formula & symmetry & system & method & remark & vertical emission energy for radiative hole capture by the 0 state [eV] \\
\hline
ordered Hf$_{0.5}$Zr$_{0.5}$O$_2$ & Cmmm, #65 & lithium interstitial defect & r2SCAN with HSE06 band edges + a polaron self-interaction correction & the carriers may be the host's own; a lower state may be missing; such peaks were too low in GaN & 3.90 \\